DFT results

rev-vdW-DF2 run on H(ads) on Rh(111) predosed with Cl to 6.0 atoms per nm², surface cell area 1.01 nm² finished: shortest H-Rh distance (adsorbate H, surface Rh) = 1.79 Å
a collision-limit estimate on ωB97M(2)//PBE0-D3(BJ) run on gas-phase reaction BMe2I → BMeI + Me (remark: not checked against measurements) finished: upper limit of log10 k∞ (k∞ in s⁻¹) at 200 °C = -29.9, upper limit of log10 k∞ (k∞ in s⁻¹) at 300 °C = -21.4, upper limit of log10 k∞ (k∞ in s⁻¹) at 400 °C = -15.5
r2SCAN on r2SCAN+rVV10 geometries run on amorphous AlN, one Ar atom (remark: not checked against measurements; a learned potential made the glass; in some cells a lower path may be missing, or one of the path's saddles is unconfirmed, so the barrier may be too low) finished: overall permeation barrier along the optimal minimum-energy path (MEP) through the glass, referenced to the isolated gas species (5-cell median) = 7.60 eV
transition-state theory on rev-vdW-DF2//r2SCAN+rVV10 run on bare (110) face of tungsten, reaction Mo(NMe2)4 → C8H23MoN4* + H* (by C-H scission; Mo(NMe2)4 = tetrakis(dimethylamido)molybdenum) at a full inhibitor layer of acetylacetone (enol) (bound by Hacac → C5H7O2* + ½ H2; 2.7 per nm²), less one molecule per cell,, surface cell area 1.48 nm², p = 10 Pa (remark: not checked against measurements; an unconfirmed saddle; with estimated vibrations) finished: log10 of the back-reaction rate constant in s⁻¹ at 250 °C = 1.8, log10 γ (γ = reaction probability per collision) at 250 °C = -6.7